[BEEF-vdW] orthorhombic ordered Ta0.375Nb0.625P (space group Amm2): calculated electronic gap between occupied and empty levels = 0.000 eV
[r²SCAN+D3(BJ)] tetragonal Rb3O4F (space group I4/mmm), (100) slab, t_film = 10.1 Å: calculated bandgap energy = 0.0 eV
[HSE06 hybrid DFT] triclinic Lu4Hf3O12 (space group P-1), (001) slab, t_film = 12.4 Å: calculated direct gap Eg,dir = 4.776 eV
[r²SCAN+rVV10] Co2GaGe2 (space group P-3m1), (0001) surface, 9.4 Å film: work function = 4.8 eV